{"formula": "cubic Y2O3", "sg": "Ia-3", "case": "Si_Y-H_i pair, charge +2, on the Y site with 6 O at 2.25 to 2.33 Å, atom: Y with 6 O at 2.22 to 2.45 Å and 1 H at 2.33 Å, 2.3 Å from the defect", "xc": "r²SCAN ΔSCF", "remark": "such values missed their lab check, which had only other elements", "core-level Y 3d binding-energy shift (relative to the same site in the perfect crystal) [eV]": 0.77, "core-level Y 3d binding-energy shift (relative to the mean over Y's sites in the perfect crystal) [eV]": 0.75, "initial-state part of the Y 3d shift (relative to the same site in the perfect crystal) [eV]": 0.77, "final-state (screening) part of the Y 3d shift (relative to the same site in the perfect crystal) [eV]": 0.00}
{"formula": "m-phase HfO2(010) film between TiN(001) contacts with 7.5 added oxygen atoms per square nanometer", "case": "O atom (bonded to 2 Ti at 1.92 to 1.94 Å and 1 Hf at 2.10 Å; bonded to the added Ti; 2.0 Å into the monoclinic HfO2(010) from the electrode's outer plane) at Ti on Hf's site (2.9 Å into the monoclinic HfO2(010) from the electrode's outer plane) in a stack", "xc": "r²SCAN ΔSCF", "remark": "atoms' shifts narrowly missed their lab check; one small model of the interface; the shift's zero is unsure by a few tenths of an eV", "core-level O 1s binding-energy shift (relative to the mean line 3 to 5.5 Å from the metal in the monoclinic HfO2(010) without the defect) [eV]": -0.64}
{"formula": "amorphous multicomponent oxide with In, Ga and Zn cations in a mole ratio of 2:1:3", "case": "In atom (bonded to 6 O; 3.88 Å from the defect) at an O vacancy with one H 2.6 Å away (charge -1; as H on metal; the missing O was bonded to 3 In and 1 Zn; the metals nearest to the vacant site are In at 1.8 Å, Zn at 2.3 Å, In at 2.3 Å, In at 2.6 Å and Zn at 2.8 Å)", "xc": "HSE06 on r²SCAN geometries", "remark": "such values missed their lab check, which had only other elements; a learned potential made the glass; it may ionize in a larger cell; metals trap two of the electrons, and in HSE06 such forms are almost never as stable as charge +1", "quadrupole coupling C_Q of ¹¹⁵In [MHz]": 236}
{"formula": "a-TiO2", "case": "reaction Ti-O + H2S → Ti-SH + H-O of one molecule with one Ti-O bond, attack at Ti 5-fold coordinated by O, leaving O 2-fold coordinated by Ti with a 143° bond angle, one 2.08 Å bond chosen for low TS and product energies", "xc": "r²SCAN on r²SCAN+rVV10 geometries", "remark": "not checked against measurements; a learned potential made the glass; other bonds change too; the search is unsure in glasses with a metal; includes a lasting rearrangement of the glass", "energy of the molecule beside the bond before it reacts (relative to the free gas and the empty glass) [eV]": 0.78}
{"formula": "amorphous multicomponent oxide with In, Ga and Zn cations in a mole ratio of 1:2:1", "case": "O atom (neighbours Ga at 1.91 Å (which has 5 O), Ga at 2.14 Å (3 O), In at 2.16 Å (5 O), In at 2.26 Å (5 O); 3.78 Å from the defect) at an O vacancy holding one H (charge 0; as H on metal; the missing O was bonded to 2 Ga and 1 Zn; nearest metals Ga at 1.7 Å, Ga at 1.9 Å, Zn at 2.6 Å, Ga at 3.0 Å and Ga at 3.2 Å)", "xc": "HSE06 on r²SCAN geometries", "remark": "not checked against measurements; a learned potential made the glass; it may ionize in a larger cell; this form is never the stable one in HSE06", "isotropic ¹⁷O hyperfine coupling [MHz]": -76.0, "principal ¹⁷O hyperfine value (smallest in size) [MHz]": -67.6, "principal ¹⁷O hyperfine value (middle in size) [MHz]": -67.9, "principal ¹⁷O hyperfine value (largest in size) [MHz]": -92.5}
{"formula": "amorphous gallium-zinc oxide (1:2 Ga:Zn)", "case": "Ga atom (neighbours O at 1.81, 1.84, 1.89 and 1.96 Å; nearest metal Zn at 2.78 Å; 2.93 Å from the defect) at interstitial H (charge +1; as a hydroxyl; nearest metals Ga at 2.4 Å, Zn at 2.5 Å, Zn at 2.6 Å, Zn at 2.8 Å and Ga at 2.9 Å)", "xc": "HSE06 ΔSCF on r²SCAN geometries", "remark": "not checked against measurements; a learned potential made the glass; includes a lasting rearrangement of the glass; without the cell's charged background, about 0.2 eV higher per unit of positive charge", "core-level Ga 2p binding-energy shift (relative to its element's mean in the defect-free film) [eV]": 0.55}
{"formula": "amorphous In-Ga-Zn oxide (In:Ga:Zn = 3:1:1)", "case": "In atom (bonded to 5 O; 3.88 Å from the defect) at an O vacancy (charge 0; the missing O was bonded to 2 In and 1 Ga; nearest metals In at 1.4 Å, Ga at 1.8 Å, In at 2.9 Å, In at 3.3 Å and Zn at 3.5 Å)", "xc": "r²SCAN", "remark": "not checked against measurements; a learned potential made the glass; includes a lasting rearrangement of the glass; with the core hole its sign may differ", "initial-state In 1s binding-energy shift (relative to its element's mean in the defect-free film) [eV]": 0.10, "initial-state In 1s binding-energy shift (relative to the same atom without the defect) [eV]": -0.06}
{"formula": "α-MoO3", "case": "Br_O, at the 4c position, 1 × Mo at ⟨d⟩ = 1.67 Å, Δμ = 0 for every species exchanged, relative to its elemental phase", "xc": "r²SCAN+rVV10 with HSE06 band edges", "remark": "a lower state may be missing; not converged with the cell's size; not checked against measurements", "formation energy with Fermi level in mid gap [eV]": 1.92, "most stable charge with Fermi level in mid gap [e]": 1}
{"formula": "ZrSi2", "sg": "Cmcm", "case": "diffusion of interstitial S, in its stable configuration S displaces Si and occupies its site, along [100], where diffusion is fastest, S2 pressure of 1 bar, dilute limit assumed, compound formation neglected", "xc": "r²SCAN+rVV10 + harmonic transition-state theory on rescaled r²SCAN geometries and vibrations", "remark": "not checked against measurements; one saddle of the network is mostly a move of host atoms, with an assumed prefactor", "log10 of the permeability in atoms/(m s) (100 °C)": -30.6, "log10 of the permeability in atoms/(m s) (400 °C)": -9.2, "log10 of the permeability in atoms/(m s) (800 °C)": 0.7}
{"formula": "hexagonal GaN (P63mc) with Zr substituting for 2.78% of the Ga atoms (1.2×10²¹ cm⁻³)", "case": "host at its undoped r2SCAN lattice constants, with an ordered array of neutral impurities", "xc": "r²SCAN", "remark": "not checked against measurements", "mean linear lattice strain if the cell were freed [%]": 0.516, "lattice strain along c if the cell were freed [%]": 0.469, "lattice strain perpendicular to c if the cell were freed [%]": 0.539, "linear lattice strain per dopant density [Å³]": 4.23, "calculated change in the band gap from the dopants' lattice strain alone [eV]": -0.102}
{"formula": "ZrSiO4", "sg": "I4_1/amd", "case": "Mo_Zr", "xc": "DD-RSH-CAM", "emission width at 300 K (electron capture at charge +1) [eV]": 0.87}
{"formula": "4H-SiC(0001), with one OH on each top Si atom", "case": "band of the O-H stretch of hydrogen-bonded OH bonded to Si (9 modes per cell) at the reacting site before the step O-H* + MoO2Cl2 → O-MoO2Cl* + HCl, 1.0 nm² cell", "xc": "r²SCAN+rVV10", "remark": "not checked against measurements; an idealized termination", "infrared intensity (per cell, field normal to the surface) [km/mol]": 100}
{"formula": "H-covered Si(110) surface", "case": "band of the bend of GeH bonded to three Si (4 modes per cell) at the reacting site before the step H* + H* → H2(g) (at two top atoms that face each other across a trough (Ge-H and Ge-H)), cell area 1.3 nm²", "xc": "r²SCAN+rVV10", "harmonic wavenumber of the band's lowest mode [cm-1]": 571, "harmonic wavenumber of the band's highest mode [cm-1]": 586}
{"formula": "Al(111) (clean surface)", "case": "F atom (bonded to Mo; F-Mo 1.85 Å) of intact adsorbed MoF6, coverage = 0.91/nm2", "xc": "RPBE ΔSCF on r²SCAN+rVV10 geometries", "remark": "its lab check passed, but had no case like this; at best metastable, as a reacted form is lower", "core-level F 1s binding energy (from the Fermi level, calibrated to one measured line) [eV]": 683.97}
{"formula": "decomposition of CH3CH(CH3)OH* to CH3C(CH3)OH* + H* over Ir(111) in the presence of coadsorbed cyclopentadienyl (Cp) at 1.9 nm⁻²", "case": "surface cell area 1.61 nm²", "xc": "harmonic transition-state theory on rev-vdW-DF2", "remark": "this method missed its lab check on clean surfaces' barriers; the layer has a lower arrangement that the search missed; may be too fast, as any rise to the separated fragments isn't counted", "log10 of the forward rate constant in s⁻¹ (200 °C)": 5.8, "log10 of the forward rate constant in s⁻¹ (300 °C)": 7.1, "log10 of the forward rate constant in s⁻¹ (400 °C)": 7.9}
{"formula": "InAs (F-43m) with Hg replacing 3.12% of the In atoms (5.6×10²⁰ cm⁻³)", "case": "without spin-orbit coupling, r2SCAN+rVV10 cell size and shape kept as before doping, periodically spaced neutral dopants", "xc": "r²SCAN", "remark": "the same calculation in HSE06 missed its lab check", "rise of the absorption edge [eV]": 0.320, "optical effective mass of the holes [m_e]": 0.472, "unscreened plasma energy [eV]": 1.27}
{"formula": "diamond-cubic Ge", "sg": "Fd-3m", "case": "S on Ge's site next to a vacancy of Ge, in its lowest form at each charge", "xc": "r²SCAN", "remark": "the spin is unsure", "transition level above valence band (0/-1) [eV]": 0.16, "pressure coefficient of the transition level's height above the valence band (0/-1) [meV/GPa]": -7, "pressure coefficient of the transition level's depth below the conduction band (0/-1) [meV/GPa]": 54}
{"formula": "sinoite (Si2N2O)", "case": "Cr_Si, N↑ − N↓ equivalent to 1 μB at q = +1 and 2 μB at q = 0", "xc": "r²SCAN", "remark": "this method missed its lab check", "transition level above valence band (+1/0) [eV]": 0.59, "transition level below conduction band (+1/0) [eV]": 5.04}
{"formula": "gas-phase ligand exchange Sc(Me-amd)Cp2 + BH3 → ScHCp2 + BH2N(C(CH3)(NCH3))(CH3)", "case": "Me-amd: N,N'-dimethylacetamidinate", "xc": "PBE0-D3(BJ)//ωB97X-D3(BJ)", "remark": "not checked against measurements", "transition-state enthalpy at 298 K (relative to the separated reactants, singlet path, step 2 of 2) [kJ/mol]": 39.9}
{"formula": "reaction Ru(PhEt)(chd)* → Ru(cyclo[C(CHCH3)CHCHCHCHCH])(chd)* + H* on Ru(0001) precovered with 7.5 CO per nm²", "case": "1.59 nm² cell, PhEt: ethylbenzene, chd: 1,3-cyclohexadiene", "xc": "optB88-vdW//rev-vdW-DF2", "remark": "the same calculation in rev-vdW-DF2 missed its lab check on clean surfaces' barriers; the barrier may be too high, as the path starts above the reactants' lowest state", "activation barrier from the adsorbed reactant [eV]": 0.71, "energy of the transition state less that on the clean surface, both relative to the gas [eV]": 0.38}
{"formula": "CH3OH on the methylcyclopentadienyl-modified Rh(111) slab (initial MeCp surface density 1.9 per nm²)", "case": "surface cell area 1.57 nm²", "xc": "optB88-vdW//rev-vdW-DF2", "remark": "the same calculation in rev-vdW-DF2 missed its lab check on clean surfaces", "adsorption energy (negative if bound) [eV]": -0.59}
{"formula": "Zr2Si", "sg": "I4/mcm", "case": "N_i-V_Zr pair", "xc": "r²SCAN + defect scattering theory", "remark": "not checked against measurements", "residual resistivity in the dilute limit (averaged over directions) [μΩ cm per at.%]": 69.2, "residual resistivity in the dilute limit (along a) [μΩ cm per at.%]": 90.3, "residual resistivity in the dilute limit (along c) [μΩ cm per at.%]": 26.9}
{"formula": "amorphous In-Ga-Zn oxide (In:Ga:Zn = 10:1:1)", "case": "In atom (bonded to 6 O; 3.30 Å from the defect) at interstitial H (charge +1; as a hydroxyl; nearest metals In at 2.7 Å, In at 2.7 Å, In at 2.9 Å, Zn at 3.1 Å and In at 3.1 Å)", "xc": "LAK on r²SCAN geometries", "remark": "such values missed their lab check, which had only other elements; a learned potential made the glass", "quadrupole coupling C_Q of ¹¹⁵In [MHz]": -167}
{"formula": "amorphous indium-gallium oxide (1:1 In:Ga)", "case": "O atom (bonded to 1 In and 2 Ga; 3.18 Å from the defect) at an O vacancy with one H 3.3 Å away (charge -1; as H on metal; the missing O was bonded to 1 In and 2 Ga; the metals nearest to the vacant site are In at 1.5 Å, Ga at 1.7 Å, Ga at 2.7 Å, Ga at 3.5 Å and In at 3.7 Å)", "xc": "r²SCAN", "remark": "not checked against measurements; a learned potential made the glass; metals trap two of the electrons, and in HSE06 such forms are almost never as stable as charge +1; without the cell's charged background, about 0.2 eV higher per unit of positive charge; with the core hole its sign may differ", "initial-state O 1s binding-energy shift (relative to its element's mean in the defect-free film) [eV]": -0.17, "initial-state O 1s binding-energy shift (relative to the same atom without the defect) [eV]": -0.21}